Calculated properties

compound  symmetry  method  remark  magnetic moment [μB/atom]
Ba2P7I  P21/m  r2SCAN meta-GGA  -  0.00
PbW2O7  I4/mmm  r2SCAN meta-GGA  -  0.00
CaThNi4  F-43m  r2SCAN meta-GGA  -  0.00
orthorhombic KSnCl3  Pnma, #62  r2SCAN meta-GGA  -  0.00
monoclinic Ca2FeO3Cl2  C2/m, #12  r2SCAN+U  -  0.00
orthorhombic Ba2RhSb2  Ibam, #72  r2SCAN+rVV10  -  0.00
pyrite-type RuTe2  -  GGA-PBE  -  0.00
monoclinic MgPdO2(OH)2  Pm, #6  HSE06+D3  -  0.00
tetragonal TiCrAs  P4/nmm, #129  r2SCAN meta-GGA  -  0.00
rhombohedral PbPdF6  R-3, #148  HSE06 hybrid DFT  -  0.00
rhombohedral La2MgPdO6  R-3, #148  r2SCAN+rVV10  -  0.00
monoclinic KGdGeS4  P2_1, #4  r2SCAN+rVV10  the magnetic order is undecided  0.00